Relaxed structures from a DFT study of Al on Ga's site at the Ga core of the 90° Shockley partial in GaAs (F-43m)

They can include metastable forms and reference structures, such as a clean host or a free molecule. Learned potentials proposed many of the starting structures, and made any amorphous part.

The defect in the dipole's cell (AlAs288Ga287, charge -2), relaxed in r2SCAN:
576
Lattice="19.6274 -19.6999 0.0151 21.968 19.6999 -0.0305 0 0 16.0337" pbc="T T T"
Ga 22.719 -15.994 0.01
As 22.622 -13.537 0.009
Ga 17.995 -12.713 0.011
As 10.973 -10.264 0.017
As 17.965 -10.253 0.01
As 24.878 -10.231 0.005
Ga 20.284 -9.436 0.01
As 20.316 -6.98 0.014
As 27.201 -6.984 0.007
Ga 22.632 -6.154 0.011
Ga 29.503 -6.186 0.02
Ga 8.593 -6.115 0.016
Ga 15.699 -6.144 0.004
As 8.509 -3.657 0.018
As 15.826 -3.688 0
As 22.743 -3.702 0.018
As 29.543 -3.744 0.011
Ga 3.813 -2.865 0.01
Ga 18.187 -2.873 0.009
Ga 25.056 -2.863 0.006
As 18.521 -0.429 0.009
As 25.312 -0.42 0.03
Ga 1.117 0.416 0.019
Ga 20.842 0.416 -0.002
As 28.127 2.816 0.009
As 35.439 2.82 -0.009
As 21.14 2.865 0.007
As 14.356 2.999 -0.005
Ga 16.641 3.746 0.005
Ga 23.477 3.696 0.007
Ga 37.743 3.706 -0.019
As 30.589 6.071 0.014
As 16.711 6.181 0.006
As 23.583 6.156 0.004
Ga 32.921 6.939 -0.011
Ga 19.006 6.987 0.001
Ga 25.914 6.973 0.007
As 12.132 9.417 -0.015
As 19.025 9.434 -0.002
As 25.946 9.437 -0.002
Ga 14.431 10.209 0.018
Ga 21.322 10.262 -0.008
Ga 28.273 10.256 0.004
As 14.405 12.644 0.048
As 21.283 12.717 -0.018
As 28.247 12.723 -0.011
Ga 16.687 13.469 -0.019
Ga 23.584 13.542 -0.017
Ga 18.852 16.797 -0.027
As 3.457 -0.414 0.078
Ga 7.905 0.407 0.058
Ga 30.54 3.563 0.054
Ga 31.846 -3.01 0.156
Ga 13.881 0.617 0.273
As 32.357 -0.62 0.586
Ga 11.636 0.609 1.304
As 34.671 -0.601 1.717
Ga 12.175 -6.054 1.945
As 12.239 -3.569 1.852
As 28.69 -0.453 1.946
As 10.965 2.932 1.898
Ga 8.703 7.018 1.948
As 16.981 -16.818 2.004
Ga 19.282 -15.986 2.013
As 19.168 -13.533 2.012
As 26.045 -13.501 1.991
Ga 14.459 -12.753 2.012
Ga 21.473 -12.713 2.012
As 14.46 -10.268 2.008
As 21.438 -10.259 2.011
As 28.306 -10.252 1.992
Ga 30.617 -9.5 2.002
Ga 9.813 -9.395 2.024
Ga 16.794 -9.438 2.016
Ga 23.74 -9.427 2.012
As 30.606 -7.078 2.006
As 16.833 -6.97 2.024
As 23.767 -6.978 2.013
As 9.826 -6.9 2.015
Ga 19.17 -6.157 2.02
Ga 26.074 -6.162 2.007
As 5.027 -3.669 2.023
As 19.291 -3.698 2.031
As 26.159 -3.712 2.007
Ga 35.098 -3.008 1.978
Ga 21.627 -2.863 2.022
Ga 28.466 -2.911 2.011
Ga 14.682 -2.813 1.986
As 21.888 -0.412 2.039
Ga 17.492 0.405 2.042
Ga 24.217 0.431 2.015
Ga 39.299 0.43 1.969
As 4.237 2.874 1.999
As 17.715 2.861 2.01
As 24.616 2.873 2.017
Ga 34.136 3.556 1.99
Ga 20.02 3.691 2.015
Ga 26.998 3.675 2.013
Ga 6.49 3.759 1.962
Ga 13.21 3.819 1.973
As 20.129 6.148 2.007
As 27.077 6.146 2.015
As 34.09 6.063 1.986
As 13.269 6.238 2.003
Ga 29.432 6.929 2.025
Ga 15.575 6.98 2.01
Ga 22.439 6.982 2.007
As 15.583 9.414 2.016
As 22.473 9.442 2
As 29.461 9.424 2.007
Ga 17.872 10.238 2.003
Ga 24.788 10.271 2
As 17.835 12.684 1.994
As 24.762 12.732 1.991
Ga 20.119 13.52 1.988
Ga 27.08 13.569 1.996
As 20.014 15.972 1.973
Ga 22.29 16.814 1.975
As 21.98 19.272 1.984
Ga 32.891 -6.291 2.091
Ga 7.345 -2.791 2.062
As 15.2 -0.402 2.066
Ga 4.653 0.425 2.066
As 31.687 2.749 2.102
As 32.852 -3.865 2.179
As 7.036 -0.336 2.204
Ga 30.967 0.367 2.338
As 11.75 -0.361 3.636
Ga 35.714 0.401 3.824
Ga 11.191 -2.751 3.916
As 38.103 -0.43 3.903
Ga 27.64 0.386 3.946
Ga 9.855 3.805 3.928
As 9.845 6.236 3.945
As 20.439 -16.824 4.016
Ga 22.729 -15.993 4.021
As 15.672 -13.546 4.01
As 22.618 -13.542 4.016
Ga 17.994 -12.721 4.013
Ga 24.908 -12.717 4.011
As 10.977 -10.267 4.022
As 17.968 -10.261 4.015
As 24.865 -10.272 4.013
Ga 27.161 -9.47 4.002
Ga 13.298 -9.393 4.004
Ga 20.288 -9.44 4.015
As 20.326 -6.984 4.018
As 27.157 -7.04 4.011
As 13.319 -6.903 3.985
Ga 29.467 -6.326 4.01
Ga 22.641 -6.151 4.016
Ga 15.675 -6.113 4.026
Ga 8.672 -6.002 4.025
As 29.45 -3.915 3.998
As 36.238 -3.763 3.998
As 22.756 -3.698 4.019
As 15.77 -3.647 4.04
As 8.698 -3.493 4.03
Ga 3.788 -2.877 4.016
Ga 18.152 -2.854 4.034
Ga 25.074 -2.872 4.012
As 3.452 -0.421 4.019
As 25.325 -0.419 4.012
Ga 1.135 0.421 3.996
As 28.138 2.822 4.037
As 35.412 2.847 3.974
As 14.282 2.869 3.963
As 21.144 2.87 4.023
As 7.571 3.001 3.992
Ga 16.58 3.676 4.008
Ga 23.479 3.706 4.018
Ga 37.744 3.693 3.968
As 16.683 6.129 4.01
As 23.592 6.168 4.013
Ga 32.932 6.935 4
Ga 12.137 7.02 4.005
Ga 18.983 6.956 4.009
Ga 25.924 6.993 4.012
As 12.129 9.445 4.01
As 19.014 9.408 4.003
As 25.967 9.463 4.005
Ga 14.441 10.194 4.026
Ga 21.311 10.247 4.004
Ga 28.301 10.299 4.003
As 21.276 12.702 3.993
As 28.306 12.785 3.995
Ga 16.688 13.488 4
Ga 23.575 13.531 3.993
As 23.462 15.985 3.981
Ga 18.854 16.818 3.964
As 18.484 -0.41 4.104
Ga 14.048 0.395 4.055
Ga 20.822 0.42 4.069
Ga 30.564 3.592 4.105
As 30.59 6.087 4.057
As 14.425 12.62 4.051
Ga 31.669 -3.048 4.184
Ga 8.071 0.612 4.292
As 31.145 -0.644 4.669
Ga 10.308 0.602 5.332
As 28.883 -0.612 5.797
As 34.812 -0.473 5.876
Ga 39.255 0.416 5.924
As 10.938 2.926 5.91
As 16.956 -16.827 6.008
Ga 19.266 -15.998 6.017
As 19.159 -13.541 6.021
As 26.043 -13.5 6.029
Ga 14.502 -12.708 6.015
Ga 21.467 -12.721 6.022
As 21.432 -10.265 6.022
As 28.309 -10.254 6.007
As 14.482 -10.237 6.005
Ga 30.612 -9.476 6.031
Ga 9.815 -9.396 6.026
Ga 16.813 -9.425 6.018
Ga 23.734 -9.436 6.016
As 16.853 -6.965 6.015
As 23.759 -6.988 6.022
As 30.604 -7.049 6.037
As 9.825 -6.903 6.027
Ga 19.188 -6.152 6.022
Ga 26.067 -6.19 6.02
Ga 12.171 -6.054 6.01
As 5.002 -3.7 6.013
As 19.317 -3.698 6.022
As 26.135 -3.746 6.025
As 12.224 -3.567 6.009
Ga 28.441 -3.015 5.994
Ga 21.657 -2.864 6.029
Ga 35.08 -2.937 5.983
Ga 7.306 -2.811 6.014
As 21.977 -0.416 6.043
Ga 24.304 0.432 6.039
As 4.232 2.879 6.015
As 17.69 2.861 6.024
As 24.619 2.881 6.027
Ga 13.229 3.716 5.976
Ga 20.01 3.685 6.022
Ga 26.982 3.69 6.018
Ga 34.227 3.675 6.018
Ga 6.496 3.76 6.021
As 20.121 6.145 6.018
As 34.151 6.144 6.002
As 13.255 6.165 5.995
As 27.076 6.157 6.02
Ga 8.708 7.009 5.967
Ga 15.557 6.95 6.013
Ga 22.434 6.975 6.016
Ga 29.42 6.969 6.035
As 15.58 9.387 6.022
As 22.469 9.434 6.009
As 29.454 9.449 6.014
Ga 17.87 10.22 6.004
Ga 24.784 10.258 6.008
As 17.842 12.666 5.993
As 24.752 12.717 5.998
Ga 20.118 13.528 5.993
Ga 27.067 13.545 5.994
As 20.014 15.985 5.973
Ga 22.292 16.826 5.982
As 21.984 19.286 5.965
Ga 32.904 -6.293 6.062
As 32.872 -3.865 6.111
Ga 14.634 -2.782 6.066
As 6.752 -0.4 6.096
Ga 4.474 0.416 6.057
Ga 17.305 0.417 6.098
As 31.904 2.808 6.11
As 14.913 -0.332 6.212
Ga 32.556 0.409 6.338
As 10.198 -0.386 7.641
Ga 10.812 -2.774 7.916
Ga 35.918 0.37 7.878
Ga 9.869 3.776 7.93
As 20.428 -16.825 8.025
Ga 22.718 -15.994 8.028
As 15.677 -13.535 8.023
As 22.622 -13.536 8.026
Ga 17.996 -12.712 8.028
Ga 24.904 -12.672 8.02
As 10.98 -10.252 8.033
As 17.969 -10.25 8.027
As 24.879 -10.23 8.022
Ga 13.312 -9.416 8.014
Ga 20.29 -9.431 8.028
Ga 27.183 -9.425 8.011
As 20.328 -6.973 8.031
As 27.205 -6.981 8.026
As 13.354 -6.942 7.992
Ga 29.512 -6.19 8.041
Ga 8.594 -6.116 8.033
Ga 15.703 -6.139 8.022
Ga 22.648 -6.146 8.031
As 36.24 -3.794 7.968
As 8.502 -3.659 8.035
As 15.831 -3.683 8.02
As 22.776 -3.688 8.035
As 29.562 -3.74 8.039
Ga 3.811 -2.865 8.028
Ga 18.193 -2.868 8.031
Ga 25.105 -2.86 8.039
As 18.535 -0.424 8.034
As 25.514 -0.418 7.975
As 38.229 -0.437 7.958
Ga 1.111 0.416 8.037
Ga 20.864 0.416 8.034
Ga 27.919 0.402 7.984
As 35.44 2.817 8.004
As 7.627 2.882 8.002
As 21.144 2.868 8.029
As 28.19 2.852 7.997
As 14.354 3.001 8.014
Ga 23.481 3.699 8.033
Ga 37.746 3.702 7.996
Ga 16.638 3.751 8.026
As 30.601 6.107 8.028
As 9.838 6.209 7.967
As 16.709 6.185 8.025
As 23.585 6.158 8.024
Ga 12.136 6.988 7.997
Ga 19.003 6.991 8.02
Ga 25.917 6.969 8.028
Ga 32.938 6.955 8.008
As 12.13 9.418 8.01
As 19.023 9.438 8.016
As 25.948 9.434 8.017
Ga 14.437 10.187 8.023
Ga 21.32 10.265 8.011
Ga 28.273 10.258 8.023
As 14.416 12.615 8.043
As 21.281 12.719 8.001
As 28.246 12.724 8.008
Ga 16.689 13.465 7.989
Ga 23.583 13.545 8.002
As 23.475 16 7.99
Ga 18.856 16.799 7.977
As 3.453 -0.414 8.095
Ga 7.908 0.4 8.077
Ga 30.594 3.619 8.07
Ga 31.879 -3.026 8.166
Ga 13.876 0.62 8.297
As 32.445 -0.636 8.572
Ga 11.635 0.613 9.329
As 34.708 -0.624 9.749
As 12.238 -3.567 9.871
As 10.964 2.935 9.917
As 16.976 -16.82 10.023
Ga 19.278 -15.986 10.03
As 19.168 -13.532 10.029
As 26.044 -13.5 10.009
Ga 14.468 -12.743 10.029
Ga 21.474 -12.71 10.029
As 14.467 -10.26 10.025
As 21.443 -10.255 10.029
As 28.304 -10.248 10.012
Ga 30.61 -9.486 10.026
Ga 9.816 -9.392 10.043
Ga 16.801 -9.431 10.033
Ga 23.746 -9.42 10.031
As 30.599 -7.062 10.041
As 16.843 -6.963 10.04
As 23.781 -6.969 10.033
As 9.827 -6.898 10.032
Ga 19.182 -6.149 10.037
Ga 26.089 -6.146 10.032
Ga 12.176 -6.05 9.961
As 5.025 -3.669 10.041
As 19.314 -3.69 10.045
As 26.203 -3.694 10.041
Ga 35.123 -3.034 9.987
Ga 21.658 -2.855 10.039
Ga 14.681 -2.809 10.001
As 21.994 -0.409 10.032
As 28.856 -0.441 10.046
Ga 24.373 0.414 10.014
Ga 39.275 0.425 9.983
As 4.236 2.875 10.017
As 17.715 2.867 10.028
As 24.649 2.868 10.025
Ga 34.149 3.574 10.008
Ga 20.02 3.696 10.032
Ga 27.031 3.652 10.045
Ga 6.489 3.759 9.979
Ga 13.208 3.823 9.991
As 27.093 6.13 10.025
As 34.105 6.078 10.003
As 13.268 6.241 10.022
As 20.128 6.153 10.024
Ga 29.441 6.935 10.05
Ga 8.701 7.022 9.967
Ga 15.574 6.985 10.029
Ga 22.439 6.983 10.027
As 15.58 9.418 10.037
As 22.472 9.443 10.018
As 29.463 9.428 10.025
Ga 17.869 10.242 10.02
Ga 24.788 10.27 10.018
As 17.83 12.688 10.011
As 24.761 12.732 10.009
Ga 20.114 13.525 10.005
Ga 27.079 13.569 10.015
As 20.006 15.977 9.988
Ga 22.283 16.817 9.991
As 21.964 19.274 9.998
Ga 32.906 -6.338 10.08
As 32.901 -3.935 10.149
Ga 28.524 -2.891 10.067
Ga 7.345 -2.79 10.082
As 15.202 -0.399 10.082
Ga 4.65 0.426 10.083
Ga 17.492 0.409 10.058
As 31.721 2.797 10.105
As 7.033 -0.335 10.223
Ga 31.187 0.393 10.345
As 11.748 -0.36 11.657
Ga 11.191 -2.75 11.934
As 38.093 -0.431 11.93
Ga 35.698 0.394 11.873
Ga 9.854 3.81 11.945
As 20.437 -16.822 12.033
Ga 22.728 -15.99 12.038
As 15.672 -13.548 12.029
As 22.62 -13.538 12.033
Ga 17.993 -12.72 12.032
Ga 24.91 -12.708 12.028
As 10.98 -10.264 12.04
As 17.971 -10.26 12.032
As 24.872 -10.261 12.031
Ga 13.301 -9.389 12.021
Ga 20.291 -9.437 12.033
Ga 27.167 -9.448 12.022
As 20.334 -6.98 12.035
As 27.173 -7.014 12.037
As 13.322 -6.899 12.001
Ga 29.471 -6.241 12.042
Ga 15.679 -6.11 12.041
Ga 22.65 -6.144 12.036
Ga 8.672 -6.002 12.043
As 36.236 -3.767 12.028
As 22.78 -3.691 12.037
As 8.698 -3.494 12.049
Ga 3.784 -2.877 12.033
Ga 18.16 -2.851 12.042
Ga 25.105 -2.857 12.05
As 3.445 -0.421 12.034
As 25.43 -0.416 12.044
Ga 1.126 0.421 12.012
Ga 20.86 0.416 12.05
As 35.403 2.844 11.999
As 14.282 2.87 11.978
As 21.155 2.868 12.03
As 7.571 3.003 12.009
Ga 16.579 3.681 12.025
Ga 23.495 3.694 12.031
Ga 37.735 3.688 11.99
As 16.681 6.135 12.031
As 9.844 6.24 11.962
As 23.598 6.159 12.024
Ga 32.936 6.938 12.018
Ga 12.135 7.026 12.023
Ga 18.981 6.96 12.026
Ga 25.931 6.982 12.024
As 19.01 9.413 12.02
As 12.128 9.45 12.028
As 25.97 9.455 12.017
Ga 14.439 10.2 12.05
Ga 21.308 10.249 12.02
Ga 28.302 10.296 12.022
As 21.271 12.705 12.01
As 28.306 12.783 12.012
Ga 16.683 13.486 12.021
Ga 23.571 13.532 12.009
As 23.457 15.987 11.998
Ga 18.849 16.818 11.986
As 29.519 -3.829 12.068
As 15.777 -3.644 12.05
Ga 31.8 -3.018 12.125
As 18.511 -0.408 12.1
Ga 27.801 0.344 12.135
Ga 14.047 0.396 12.069
As 28.163 2.815 12.069
Ga 30.572 3.587 12.128
As 30.599 6.085 12.075
As 14.419 12.623 12.075
Ga 8.071 0.614 12.309
As 31.44 -0.681 12.446
Ga 10.307 0.608 13.352
Ga 39.253 0.414 13.948
As 10.939 2.93 13.924
As 16.953 -16.827 14.029
Ga 19.264 -15.998 14.035
As 19.159 -13.541 14.039
As 26.044 -13.496 14.045
Ga 14.495 -12.713 14.032
Ga 21.467 -12.718 14.039
As 21.435 -10.261 14.04
As 14.479 -10.241 14.021
As 28.31 -10.249 14.023
Ga 30.61 -9.461 14.046
Ga 9.814 -9.397 14.043
Ga 16.81 -9.428 14.033
Ga 23.738 -9.426 14.033
As 16.85 -6.968 14.03
As 23.768 -6.977 14.042
As 9.826 -6.903 14.045
Ga 19.185 -6.154 14.035
Ga 26.075 -6.155 14.041
Ga 12.173 -6.053 14.025
As 5.001 -3.7 14.027
As 19.312 -3.7 14.033
As 12.228 -3.564 14.027
Ga 21.651 -2.867 14.036
Ga 35.084 -2.934 14.021
Ga 7.306 -2.812 14.033
Ga 28.463 -2.828 14.037
As 34.848 -0.474 13.954
As 21.965 -0.42 14.041
Ga 24.29 0.421 14.03
As 4.232 2.88 14.03
As 17.694 2.86 14.034
As 24.625 2.872 14.04
Ga 13.23 3.717 13.991
Ga 20.014 3.681 14.03
Ga 26.993 3.689 14.047
Ga 34.204 3.663 14.04
Ga 6.495 3.764 14.037
As 20.124 6.142 14.029
As 34.145 6.135 14.02
As 13.256 6.166 14.01
As 27.076 6.156 14.036
Ga 8.708 7.014 13.984
Ga 15.556 6.959 14.035
Ga 22.438 6.97 14.027
As 15.576 9.399 14.049
As 22.47 9.431 14.022
As 29.456 9.443 14.033
Ga 17.868 10.223 14.024
Ga 24.785 10.255 14.02
As 17.837 12.668 14.015
As 24.752 12.715 14.011
Ga 20.114 13.529 14.012
Ga 27.067 13.545 14.01
As 20.008 15.986 13.996
Ga 22.288 16.826 14.001
As 21.983 19.286 13.985
As 30.603 -7.036 14.052
Ga 32.9 -6.269 14.091
As 32.872 -3.848 14.137
As 26.179 -3.713 14.056
Ga 14.64 -2.784 14.075
As 28.985 -0.465 14.093
As 6.752 -0.4 14.112
Ga 4.473 0.416 14.071
Ga 17.316 0.415 14.096
As 31.887 2.778 14.132
Ga 29.422 6.959 14.054
As 14.922 -0.334 14.219
Ga 32.552 0.372 14.286
As 10.188 -0.394 15.655
Al 10.818 -2.771 15.934
Ga 27.655 0.358 15.92
Ga 35.948 0.386 15.919
Ga 9.871 3.777 15.945
As 20.43 -16.825 16.041
As 15.675 -13.534 16.041
Ga 24.904 -12.673 16.037
Ga 13.305 -9.424 16.03
Ga 27.181 -9.426 16.027
As 13.35 -6.948 16.008
As 36.234 -3.793 16.007
As 38.244 -0.439 15.994
As 7.627 2.886 16.017
As 9.84 6.21 15.981
Ga 12.138 6.987 16.011
As 23.478 15.998 16.005
